Formula	Space group	System	Method	Remark	Result	experimental value
tetragonal AgIn<sub>3</sub>As<sub>2</sub>Te<sub>2</sub>	P-4m2, #115	-	revTPSS	doubtful: it includes the strain energy of another functional's geometry	E<sub>form</sub> -0.17 eV per atom	-
tetragonal Pd<sub>8</sub>Li	I4/mmm, #139	-	DFT-PBEsol	-	average DOS within approximately ±0.2 eV of the Fermi level 1.293 states/eV per atom; Hill shear modulus 63.28 GPa; polycrystalline Young's modulus (Hill) 169.6 GPa; single-crystal elastic constant C11 284.7 GPa; single-crystal elastic constant C12 95.59 GPa; single-crystal elastic constant C13 150.7 GPa	-
trigonal Hf<sub>3</sub>SnSe<sub>7</sub>Te	P3m1, #156	(0001)-plane biaxial strain: +2.4%	r2SCAN+rVV10	-	strain component in the direction normal to (0001) -1.405 %	-
tetragonal HfSiSe (hafnium silicon selenide)	P4/nmm, #129	-	DFT (LDA)	-	calculated electronic band gap 0.00 eV	-
tetragonal Hf<sub>2</sub>Ti<sub>2</sub>IrCu	P4/mmm, #123	(001)-plane biaxial strain: -3.6%	DFT-HSE06	-	calculated electronic band gap 0.00 eV	-
trigonal WSSe	P3m1, #156	P3m1 chemical order, 20% hetero-pairs	r2SCAN+rVV10	doubtful: it includes the strain energy of another functional's geometry	E − E(P3m1 order, 13% unlike pairs) -1.763 meV per atom	-
monoclinic Ag<sub>2</sub>CdSiS<sub>2</sub>Se<sub>2</sub>	C2, #5	(001)-plane biaxial strain: -1.6%	mBJ	-	hole effective mass (harmonic mean over directions) 1.223 m_e	-
rhombohedral YZnPSe	R-3m, #166	-	PBE0	-	calculated E<sub>g</sub>^dir 2.340 eV	-
rhombohedral RuAgF<sub>6</sub>	R-3, #148	[0001] axis strained uniaxially by +1.2%	DFT-r2SCAN	doubtful	CBM effective mass 1.97 m_e	-
tetragonal AuHg<sub>2</sub>AlS<sub>4</sub>	I-42m, #121	-	PET-OMat-S (machine-learned potential)	without LO-TO splitting	highest Γ-point phonon frequency 395 1/cm	-
monoclinic CoSeCl	C2/m, #12	-	rVV10	-	E<sub>form</sub> -0.57 eV per atom	-
SiS2	I4/mcm	-	HSE06+D3(BJ)	doubtful: it includes the strain energy of another functional's geometry	E<sub>form</sub> -0.81 eV per atom	SiS2 (Ibam): formation enthalpy -250.6 kJ/mol (298 K)
TlGaSTe	P3m1	-	vdW-DF-C09	-	average DOS within approximately ±0.2 eV of the Fermi level 0.131 states/eV per atom	-
calcium metagermanate wollastonite	-	+2.4% equibiaxial strain in (001), other strain components zero	DFT-PBEsol	doubtful	hole effective mass (harmonic mean over directions) 6.104 m_e	-
trigonal Ba<sub>2</sub>MnO<sub>3</sub>	P-3m1, #164	-	DFT-r2SCAN	-	E<sub>form</sub> -2.32 eV per atom	-
monoclinic CuInW<sub>2</sub>S<sub>8</sub>	C2/c, #15	-	DFT-r2SCAN	-	CBM effective mass 0.48 m_e	-